Calculated properties

NbVMn4 in F-43m; r2SCAN meta-GGA; ΔH_f 0.05 eV/atom
trigonal La₂GeI₂ in #164; r²SCAN+rVV10; ΔH_f -1.49 eV/atom
tetragonal Sr₂AgSn in #123; r2SCAN meta-GGA; ΔH_f -0.48 eV/atom
tetragonal Sr₂NiZn₃Ge₄ in #115; r2SCAN meta-GGA; ΔH_f -0.40 eV/atom
triclinic Ca₂Mn₂O₇ in #2; r²SCAN+U; ΔH_f -2.22 eV/atom
cubic Ce₆PuCoTl₂ in #225; r2SCAN meta-GGA; ΔH_f -0.30 eV/atom
trigonal SrGaSiH in #156; r2SCAN meta-GGA; ΔH_f -0.51 eV/atom
rhombohedral CsBe₂GaF₈ in #166; r2SCAN meta-GGA; ΔH_f -3.24 eV/atom
rhombohedral BaTiF₆ (barium fluorotitanate) in #148; r2SCAN meta-GGA; ΔH_f -3.91 eV/atom
YNi2Zn10 in Cmcm; r2SCAN meta-GGA; ΔH_f -0.28 eV/atom
hexagonal BaIr₄Ga₆ in #187; r2SCAN meta-GGA; ΔH_f -0.47 eV/atom
cubic ScNi₂In in #225; r2SCAN meta-GGA; ΔH_f -0.46 eV/atom
tetragonal MgRu₂B₂ in #127; r2SCAN meta-GGA; ΔH_f -0.27 eV/atom
monoclinic Hf₂Ti₃Si₄ in #14; r2SCAN meta-GGA; ΔH_f -0.91 eV/atom
KCaBr2Cl in Cmcm; r²SCAN+rVV10; ΔH_f -2.36 eV/atom
Ra2UF8 in C2/m; r²SCAN+U; ΔH_f -4.09 eV/atom